First-principles data

Within DFT-PBEsol, the (010) facet of Ta₂WMo₂ (Fmmm, No. 69) (9.1-Å-thick slab) is found to have an electron work function of 4.75 eV. The (110) facet of L10 NiZn (11.5-Å-thick slab) was studied in DFT-PBE, where its electron work function equals 4.49 eV. Within DFT-PBEsol, the (112̄0) facet of ordered Hf₀.₅Zr₀.₅ (P6̄m2, No. 187) (8.0-Å-thick slab) is found to have an electron work function of 3.17 eV. The (100) facet of TiW (Cmmm, No. 65) (7.8-Å-thick slab) was studied in r2SCAN+SOC, where its electron work function equals 3.80 eV.